| compound | symmetry | system | method | remark | result |
|---|---|---|---|---|---|
| α-aluminum(III) oxide | R-3c | La-Zr pair (La_Al–Zr_Al), charge -1, spin 1, about C1 symmetry, nucleus: La with 8 O at 2.16 to 3.06 Å, part of the defect, 2.79 Å from the atom with the most spin | r2SCAN on HSE06 geometries | hardly checked against measurements for such a metal; the orbital term is left out, and may be large; the isotropic part lacks core polarization | isotropic hyperfine constant a_iso of ¹³⁹La 88.5 MHz; lanthanum-139 axial hyperfine parameter b (with A∥ = a + 2b) 12.3 MHz |
| reaction ScCp3(g) + 5/4 SiH3Cl(g) → ScSi(s) + 3 CpH(g) + 1/4 SiHCl3(g) + 1/2 HCl(g) | - | - | CCSD(T) with measured sublimation enthalpies and rev-vdW-DF2's formation energy of the solid | - | enthalpy of reaction at 298 K 1.97 eV |
| Si–N bond cleavage in Si(NHSiH₃)₂(NH₂)-NHSiH₃ (a silicon nitride cluster model) by HF₂⁻ with NH₄⁺ in aqueous solution | - | 3 further explicit waters, etchant at 1 mol/L, its parts already together, associative path | LC-ωPBE-D3(BJ)/SMD//B3LYP-D4 | this method missed its lab check | G_rel of the 3rd intermediate (adduct, T = 25 °C, zero at isolated reactants) -1.4 kJ mol⁻¹; ΔG‡ of TS4 (Si–N bond scission) measured from the separated reactants at 25 °C 11.0 kJ mol⁻¹; Gibbs free energy change from the separated reactants to the product complex at 25 °C -38.0 kJ mol⁻¹ |
| CH₃CH(CH₃)N adsorbed on the Al/Cu-terminated (101) surface of θ-CuAl₂ | - | - | optB88-vdW//rev-vdW-DF2 | the same calculation in rev-vdW-DF2 missed its lab check | ΔEf (vs. CH₄(g), NH₃(g), H₂(g)) 0.97 eV |
| the reaction Si3H8* → SiH3SiH2* + SiH3* on Si-terminated Mo3Si(110) precovered with 3.7 PF3 per nm² | - | 1.35 nm² cell | harmonic transition-state theory on optB88-vdW//rev-vdW-DF2 | the same calculation in rev-vdW-DF2 missed its lab check on clean surfaces' barriers; the layer rearranges into a higher form than its reference, and a lower one may exist | log₁₀ of the forward rate constant kf (s⁻¹) at 200 °C 0.6; log₁₀ of the forward rate constant kf (s⁻¹) at 300 °C 2.7; log₁₀ of the forward rate constant kf (s⁻¹) at 400 °C 4.2; log10(k_rev/s⁻¹) at 300 °C, per site at unit coverages -0.7; log10 of the probability of reaction per impinging gas molecule at 300 °C, provided the layer does not block it -5.9 |
| the aqueous cleavage of the Zr-O bond of Zr(OH)3-OZr(OH)3 (a cluster model of ZrO2) by acetic acid | - | 3 further explicit waters, etchant at 1 mol/L, a path on which the metal first binds the new group | ωB97M-V/C-PCM//B3LYP-D4 | this method missed its lab check; the metal has fewer neighbors than in many solids, so may react far more easily than its film; the metal may hold too few waters; ωB97M-V's barriers on metals are below measured ones; forms with a further bridge, which can be much lower, were left out | Gibbs energy of activation at 25 °C taken as the largest increase from the reactants or any preceding minimum 59.4 kJ mol⁻¹; log₁₀(k_TST/s⁻¹) per bond (25 °C, [etchant] = 1 M) 2.4 |
| alpha-quartz SiO2 | P3221 | P on Si's site next to interstitial O, net spin 1 μB at charge 0 and 0 μB at charge -1, in a metastable form at charge 0 | HSE06 hybrid DFT | such values missed their lab check | spectral width of the emission at T = 0 K (e⁻ capture, initial q = 0) 0.68 eV; luminescence band width at 0 K for capture of a hole by the defect with charge -1 0.64 eV |
| H₂_ad → 2 H_ad on Ir(111) with a preadsorbed N layer of 5.8 atoms nm⁻² | - | 1.03 nm² cell | optB88-vdW//rev-vdW-DF2 | the same calculation in rev-vdW-DF2 missed its lab check on clean surfaces' barriers; the saddle is mainly another motion than the bond's breaking | activation barrier for the back reaction starting from separately adsorbed products 0.78 eV; transition-state energy relative to the gas-phase reactant -0.04 eV |
| gas-phase dissociative ionization e⁻ + Hf(NMe2)3(OMe) → Hf(NMe2)2(OMe) + NMe2⁺ (rearranged) + 2 e⁻ | - | - | ωB97M-V//ωB97X-D3(BJ) | not checked against measurements | thermochemical threshold at 0 K 9.85 eV |
| elemental rhodium (Rh) | Fm-3m | free-standing 1.21 nm thick (110) film, 9 atomic layers, with 9.8 F atoms/nm² adsorbed in an ordered layer on the top face, 300 K, current along [1-10] | RPBE on rescaled r2SCAN geometries | not checked against measurements; functionals differ widely on its moments | ballistic conductance per unit width for a Fermi level shift of -0.2 eV 23.1 G₀/nm; ballistic conductance per unit width for a Fermi level shift of -0.1 eV 23.5 G₀/nm; ballistic conductance per unit width for a Fermi level shift of +0.1 eV 22.5 G₀/nm; ballistic conductance per unit width for a Fermi level shift of +0.2 eV 25.3 G₀/nm |
| interstitial Ga near the interface of amorphous SiO₂ on amorphous InGaZnO₄ (model 2) | - | 2.3 Å into the amorphous SiO2 from interface 2, bonded to 5 O at charge +3, bonded to 1 O at charge +1 | r2SCAN meta-GGA | one site in one model; a metastable level in HSE06; its depth differs with its charge; the same calculation in HSE06 missed its lab check | (+2/+1) charge transition level above the VBM of amorphous InGaZnO₄ 1.01 eV |
| clean RuAl(110) surface | - | ordered monolayer of the carboxylic acid C13H26O2 (R-COOH → RCOO* + ½ H2, R = dodecyl) | r2SCAN+rVV10 on rev-vdW-DF2 geometries | not checked against measurements; r2SCAN+rVV10's magnetism here may be an artefact; a small difference, which magnifies errors | energy change per molecule added on taking the packing density from 3.19 to 3.99 per nm² (negative if energy is released) -2.5 eV; energy change per molecule added on taking the packing density from 3.99 to 5.32 per nm² (negative if energy is released) -2.7 eV |
| monoclinic ZrO2 | P21/c | Si on Zr's site next to interstitial H, charge 0, spin 1/2, about C1 symmetry | DD-PBE0 on HSE06 geometries | this charge is never the stable one | N↑ − N↓ summed over all H atoms 0.23 electrons; N↑ − N↓ summed over all O atoms 0.35 electrons; N↑ − N↓ summed over all Si atoms 0.39 electrons; N↑ − N↓ summed over all Zr atoms 0.03 electrons |
| a 5-atom Fe cluster on monolayer WS2 | - | unreacted with the surface | DFT (PBEsol) | the same calculation in r2SCAN+rVV10 missed its lab check; the flat form isn't level | heaped or upright minus flat-lying energy difference -0.79 eV |
| an O vacancy near the interface of amorphous SiO2 on β-Ga2O3(010) | - | 2.4 Å into the β-Ga2O3 from interface 1, at a site bonded to 4 Ga | HSE06 hybrid DFT | one site in one model; this method missed its lab check | E(+2/0) − EV(β-Ga₂O₃) 3.31 eV; transition level below conduction band of β-Ga2O3 (+2/0) 0.88 eV; (+2/0) charge transition level above the VBM of amorphous SiO₂ 3.81 eV; energy from the +2/0 transition level up to the amorphous SiO₂ CBM 3.66 eV |
| Nb single adatom on wurtzite-structure ZnO (10-10), no adsorbates | - | unreacted with the surface | HSE06+D3(BJ)//r2SCAN+rVV10 | the same calculation in r2SCAN+rVV10 missed its lab check; rests on an intact structure that is metastable against reacting with the surface | energy required to remove the adatom from the surface to vacuum as a free atom 3.29 eV |
| wurtzite gallium mononitride | P6₃mc | Ru-for-Ga substitution, charge +2, spin 1/2, about Cs symmetry, nucleus: Ga with 4 N at 1.92 to 2.03 Å, 3.2 Å from the atom with the most spin, mean of 2 alike | HSE06 hybrid DFT | the isotropic part lacks core polarization | principal value of A(⁶⁹Ga) closest to zero 4.80 MHz; ⁶⁹Ga A-tensor eigenvalue of intermediate magnitude 4.93 MHz; principal value of A(⁶⁹Ga) with the greatest magnitude 10.7 MHz |
| transition state for gas-phase oxidative addition of SiH₄ to Ir(CH₂CHCH₂)(CO)₂ to give IrH(CH₂CHCH₂)(SiH₃)(CO)₂ | - | singlet path | ωB97X-D3(BJ) | - | r(Si–H) for the bond being broken 1.49 Å; Mayer bond index of the breaking Si···H bond 0.88; length of the developing iridium–silicon bond 3.20 Å; MBO(Ir···Si) for the bond being formed 0.13; length of the developing iridium–hydrogen bond 2.40 Å; MBO(Ir···H) for the bond being formed 0.06 |
| interstitial H in amorphous In-Sn oxide (In:Sn = 9:1) | - | 153-atom sample no. 6 | DD-PBE0 + transition-state theory with r2SCAN prefactors | a learned potential made the glass; the activation energy is too high, to judge by measurements on In-Ga-Zn oxides | Ea from an Arrhenius fit of the defect diffusivity over 100–400 °C, charge state +1 1.41 eV; common logarithm of the pre-exponential diffusion constant D₀ in cm² s⁻¹, charge state +1, 100 to 400 °C -1.0 |
| clean (110) InP | - | reaction Zn(C2H5)2(g) → ZnC2H5* + C2H5* (dissociative adsorption; ZnC2H5 goes to the P atom and C2H5 to the In atom) at two top atoms that face each other across a trough (bare In and bare P), 1.47 nm² cell | RPBE//r2SCAN+rVV10 | not checked against measurements | reactant Ead (negative for exothermic adsorption) 0.36 eV; final-state energy referenced to the separated reactants -0.09 eV |
| Ge-doped rocksalt ZnO with Ge on 2.08% of cation sites and charge-compensating cation vacancies on 2.08% | - | stress-free, one quasi-random Zn46GeO48 cell | r2SCAN+rVV10 | this method missed its lab check | energy relative to the wurtzite-type (B4) structure 112.4 meV per formula unit |
| substrate-free Hf₀.₅Zr₀.₅O₂ film 6 cation layers thick, cut parallel to the (101) plane of the tetragonal P42/nmc crystal | - | indexed on a 3.6 × 3.6 × 5.2 Å cell, Hf and Zr in alternate planes, 1×2 cell, bare, doped with 2 Y for Hf and 1 O vacancy per 90 Å² cell, dopants in the middle layers | r2SCAN+rVV10 | not checked against measurements; the k-mesh can miss a band edge | IP at the higher-vacuum-level face (pre-doping) 7.18 eV; surface ionization energy, face with the lower undoped-film vacuum level 7.09 eV; EA of the face with the higher vacuum level before doping 2.87 eV; electron affinity of the surface that had the lower vacuum level before doping 2.78 eV; calculated electronic band gap (counting any surface states) 4.31 eV |
| vertical stack of monolayer HfS₂ (top) and polar monolayer CuBiP₂S₆ (bottom) | - | √3×√3 on 1×1 cells, rotated by 30°, the polar layer strained to fit, as the polar layer's dipole switches from away from HfS2 to toward it | r2SCAN+rVV10 | not checked against measurements | ΔE -1.49 meV/Å²; electrostatic potential step change, top minus bottom vacuum 0.638 V; change in valence band offset (HfS₂ VBM minus polar-layer VBM) -0.330 eV; change in ΔEC (EC of HfS₂ minus EC of the polar layer) -0.377 eV; average ESP shift at HfS₂ sites relative to polar-layer sites 0.361 V |
| HfSSe(S-Hf-Se)/ZrS₂ on sliding AbC AcB → AbC BaC, HfSSe on top and its atoms listed from the bottom | - | sites lettered from the bottom, anions in capitals, strained to a common lattice | r2SCAN+rVV10 | not checked against measurements | lattice constant 3.682 Å; isotropic in-plane strain imposed on the ZrS₂ layer 0.14 %; biaxial mismatch strain in the HfSSe (S-Hf-Se from the bottom) layer -0.14 %; magnitude of ΔV across a lone HfSSe layer on this lattice 0.052 V; change in the potential step ΔV = V(vacuum above) − V(vacuum below) -44.6 mV; magnitude of ΔP_2D/2 on switching (out-of-plane dipole per unit area) 0.197 pC/m |
| reaction Hf(NH3)Cp2Cl2* → HfCp2Cl2* + NH3* on Hf/N-terminated HfN(100) | - | - | optB88-vdW//rev-vdW-DF2 | this method puts whole depositions too far uphill | energy change of the surface reaction, each species adsorbed on its own -0.91 eV |
| Zn 5-atom cluster supported on TiN(111) with a complete F layer occupying the next layer of N sites | - | unreacted with the surface | DFT (PBEsol) | the same calculation in r2SCAN+rVV10 missed its lab check; a larger cell may hold a lower, longer shape; an idealized termination | heaped or upright minus flat-lying energy difference -0.62 eV |
| the aqueous cleavage of the Ge-O bond of GeH(SiH3)2-OH (a cluster model of SiGe) by OH⁻ | - | 3 further explicit waters, etchant at 1 mol/L, associative path | PBE0-D3(BJ)/SMD//B3LYP-D4 | this method missed its lab check | Gibbs energy of activation at 25 °C taken as the largest increase from the reactants or any preceding minimum 40.9 kJ mol⁻¹; log₁₀(k_TST/s⁻¹) per bond (25 °C, [etchant] = 1 M) 5.6 |
| zincblende boron monoarsenide | - | interstitial H atom, charge +1, Cs symmetry, local vibrational mode: the 2nd highest of 3 | r2SCAN meta-GGA | less sure, as it changed much with one k-point | harmonic isotope shift for ¹¹B → ¹⁰B at a B atom 1.26 Å from the defect's H 13.7 cm⁻¹ |
| excess chlorine atom in a-W₄N | - | mean over cells | r2SCAN on a learned potential's geometries | a learned potential made the glass; too high, as those sites weren't relaxed in DFT | median energy of the non-lowest sites above the most stable 3.50 eV |
| amorphous In-Ga-Zn oxide (In:Ga:Zn = 3:2:1) | - | In atom (bonded to 5 O; to 6 O without the defect; 2.24 Å from the defect) at an O vacancy (charge +2; the missing O was bonded to 4 In; nearest metals In at 2.2 Å, In at 2.4 Å, In at 2.5 Å, In at 2.5 Å and In at 3.0 Å) | r2SCAN meta-GGA | such values missed their lab check, which had only other elements; a learned potential made the glass | ¹¹⁵In nuclear quadrupole coupling constant (C_Q) 257 MHz; η (EFG) 0.61 |
| GaAl3P4 | P-43m | Pb on Al's site, an ordered alloy | HSE06 hybrid DFT | spin-orbit coupling matters here, and is left out; a lower state may be missing; this method missed its lab check | trap level Et − Ev (0/+) 1.88 eV; trap depth Ec − Et (0/+) 0.42 eV |
| gaseous AsH2(NEt2) | - | name: (diethylamino)arsine | binary-encounter-Bethe (BEB) theory on G0W0 levels//ωB97X-D3(BJ) | not checked against measurements | total electron ionization cross section at 10 eV 0.282 Å²; total electron ionization cross section at 12 eV 1.00 Å²; total electron ionization cross section at 15 eV 3.11 Å²; total electron ionization cross section at 20 eV 7.50 Å²; total electron ionization cross section at 30 eV 13.7 Å²; total electron ionization cross section at 50 eV 18.5 Å² |